We ran DFT-r2SCAN on the Vac(V)× defect (site 1 of 2) in Ta4V2C3 [No. 156] (36-atom supercell) and found that its density of states within about 0.4 eV of the Fermi level is 0.418 states/eV per atom.